compound; space group; theory; result
V4Cr3Ru; Pmmm; DFT-r2SCAN; "C11 336 GPa; C12 75.3 GPa; C13 66.9 GPa; C22 269 GPa; C23 133 GPa; C33 268 GPa"
PtPd5Fe2; Pbam, no. 55; DFT-r2SCAN; "nearest-neighbour bond length d(Fe–Pt) 2.71 Å; nearest-neighbour bond length d(Fe–Pd) 2.72 Å; smallest palladium–palladium separation d_min 2.73 Å"
C9H9BrN2O4; P-1; r2SCAN+rVV10; "⟨V_Bader⟩(C) 9.0 Å³; ⟨V_Bader⟩(H) 4.0 Å³; ⟨V_Bader⟩(O) 16.6 Å³; ⟨V_Bader⟩(N) 14.6 Å³; ⟨V_Bader⟩(Br) 36.7 Å³"
TiNd3Sb5; P6_3/mcm, no. 193; r2SCAN+rVV10; "reflectance at 450 nm 49 %; reflectance at 550 nm 50 %; reflectance at 633 nm 54 %; reflectance at 650 nm 53 %"
C4H12B10O4; P-1, no. 2; DFT-r2SCAN; r2SCAN gap without SOC 4.95 eV
LaKS2; R-3m, no. 166; r2SCAN+rVV10; VB1–VB2 splitting 0.00 eV
CuS2; Pnnm, no. 58; DFT-r2SCAN; "CIELAB lightness L* 46; colour parameter a* 40; CIE b* -9; CIELAB chroma 41"
AlGa2Y; P4/mmm, no. 123; DFT-r2SCAN; ρλ along the worst axis 11.5 ×10⁻¹⁶ Ω m²
AuH3SI3; Pc; r2SCAN+rVV10; DOS at the Fermi level 0.068 per eV per atom
InTi; P4/mmm, no. 123; DFT-r2SCAN; ρλ along the worst axis 32.8 ×10⁻¹⁶ Ω m²
Zr4CN3; R-3m, no. 166; DFT-r2SCAN; enthalpy of formation -1.7 eV atom⁻¹
TlAgI3; P21/m; r2SCAN+rVV10; cell volume per atom 36 Å3/atom